{"formula": "zinc oxide (ZnO)", "case": "Ni on the Zn site, charge 0, spin 1, about Cs symmetry, nucleus: Ni with 4 O at 1.96 to 1.99 Å, part of the defect and with the most spin", "xc": "r2SCAN on HSE06 geometries", "remark": "transition-metal guests' couplings missed their lab check; the orbital term is left out, and may be large", "⁶¹Ni anisotropic hyperfine interaction constant b (A∥ = a + 2b) [MHz]": 8.85}